Calculated properties

rev-vdW-DF2 predicts that Sc(acac)2 adsorbed on Al/Sc-terminated Al3Sc(111) (acac: acetylacetonate) has a shortest bond from adsorbate Sc to surface Al of 2.77 Å, a shortest bond from adsorbate Sc to surface Sc of 3.67 Å, a shortest bond from adsorbate C to surface Sc of 2.44 Å, a shortest bond from adsorbate C to surface Al of 2.30 Å, a shortest bond from adsorbate O to surface Al of 1.88 Å and a shortest bond from adsorbate O to surface Sc of 2.36 Å.